{"formula": "isolated Al⁰–Te⁰ atom pair", "case": "collision treated classically, repulsive wall only, lowest state found, as a function of relative translational energy", "xc": "scalar-relativistic ωB97M-V", "remark": "not checked against measurements", "cross section for momentum transfer at an energy of 100 eV [Å²]": 4.01, "cross section for momentum transfer at an energy of 300 eV [Å²]": 2.37, "cross section for momentum transfer at an energy of 1000 eV [Å²]": 1.21, "cross section for momentum transfer at an energy of 3000 eV [Å²]": 0.572}
{"formula": "atomic O adsorbed on bare Cu(100)", "case": "coverage 0.99 per nm²", "xc": "r2SCAN+rVV10", "remark": "this method missed its lab check", "adsorption energy (negative if bound) [eV]": -5.21, "binding energy relative to ½ O₂ (negative = more stable than ½ O₂) [eV]": -2.38}
{"formula": "AlN(101̄0) surface with each top-layer Al capped by one OH and each top-layer N by one H", "case": "band of the O-H stretch of weakly hydrogen-bonded OH bonded to Al (6 modes per cell), 0.9 nm² supercell", "xc": "PBEsol", "harmonic vibrational frequency (intensity-weighted average) [1/cm]": 3615}
{"formula": "gas-phase dissociative ionization e⁻ + SiH2Ph → SiH2 + Ph⁺ + 2 e⁻", "xc": "CCSD(T)//ωB97X-D3(BJ)", "remark": "not checked against measurements", "0 K thermochemical threshold energy [eV]": 11.48}